AlN (wurtzite), Ca content 16.7% and Si content 16.7% of cation sites, unstressed, disorder represented by a single Al₃₂Ca₈Si₈N₄₈ quasirandom cell / r2SCAN+rVV10 / static dielectric tensor component ε11 = ε22 at constant strain (3 ∥ c) 9.11 / static dielectric constant parallel to c at constant strain, ε∥^S 10.88
wurtzite-type BeO with magnesium substituted on 41.7% of the cation sites, unstressed, disorder represented by a single Be₂₈Mg₂₀O₄₈ quasirandom cell / HSE06 (remark: not checked against measurements) / static dielectric tensor component ε11 = ε22 at constant strain (3 ∥ c) 8.72 / static dielectric constant parallel to c at constant strain, ε∥^S 9.56 / ε∞ perpendicular to c 2.85 / ε∞,∥ 2.88